DFT results

According to r²SCAN+rVV10, Na2SrHgSb2 [P21/m] has a formation energy of -0.70 eV/atom.

At the DFT-r2SCAN level, tetragonal SrAg<sub>2</sub>Ge<sub>2</sub> [#139] shows a formation energy of -0.36 eV/atom.